First-principles data

We ran PBEsol ΔSCF on r2SCAN+rVV10 geometries on a C atom (in C9H24HfN3; bonded to 2 H, N and C; one of 3 alike) of the adsorbed product of the step N-H* + Hf(NEtMe)4 → N-Hf(NEtMe)3* + HNEtMe on α-cristobalite-type SiO2(101) with a surface NH2 concentration of 4.9 × 10¹⁸ m⁻² (adsorbed at an areal density of 0.61/nm²) (remark: its lab check passed, but had no case like this; one of several forms of this termination; the surface is metastable, as it has a lower form; the product may have lower forms) and found that its core-level C 1s binding energy (from the vacuum level of the adsorbate-free surface, calibrated to one measured line) is 289.85 eV.